Calculated properties

Calculations on Ge incorporated on the As sublattice in Cu3AsSe4 (I-42m) (substituted fraction x = 1/4) with DFT (r2SCAN) (remark: doubtful: it includes the strain energy of another functional's geometry) yield a substitution energy of -1.03 eV. With DFT (PBE), we obtain for Cd incorporated on the Al sublattice in In2Ga2AlSb5 (R3m) (substituted fraction x = 1/4) a substitution energy of 0.51 eV. With PET-OMAD-S (machine-learned potential), we obtain for Te substituting for As (next to 3 Mg and 1 Sn) in MgSnAs2 (R3m) (1 in 14) a substitution energy of -0.54 eV. With PBE+D4, we obtain for N incorporated on the S sublattice (site 1 of 3) in In4SeS3 (Pm) (substituted fraction x = 1/12) (remark: doubtful: it includes the strain energy of another functional's geometry) a substitution energy of 3.01 eV. Calculations on Cu incorporated on the Sn sublattice (3-fold site) in SnZnSeTe (P3m1) (substituted fraction x = 1/8) with DFT-LDA (remark: doubtful: it includes the strain energy of another functional's geometry) yield a substitution energy of 1.08 eV. With optB88-vdW, we obtain for Co at a substitutional site in Cu (substituted fraction x = 1/27) (remark: doubtful: it includes the strain energy of another functional's geometry) a substitution energy of 0.51 eV. With DFT (PBEsol), we obtain for Si incorporated on the Al sublattice (next to 6 Al, 2 Ni and 3 Pt) in PtNiAl3 (Cm) (doped at 1 in 18, biaxially strained by -0.5% in the (11-20) plane) a substitution energy of 0.35 eV. With DFT (PBEsol), we obtain for Sr substituting for Y in LaYO3 (R32) (1 in 6) a substitution energy of 3.98 eV.